When a vacuum-separated Hf<sub>0.5</sub>Zr<sub>0.5</sub>O<sub>2</sub> (001) slab containing 6 cation planes and constructed from the antipolar orthorhombic structure (space group Pbca) (orientation referred to a 10.0 Å × 5.2 Å × 5.1 Å cell, cation planes alternately Hf and Zr, 2 surface O replaced 1:1 with NH per 53 Å² on each face) is calculated with r2SCAN+rVV10 (remark: not checked against measurements), the mean bond length of O bound to 4 cations (at the surface) is 2.22 Å and the mean Bader charge of O bound to 4 cations (at the surface) is -1.35 e.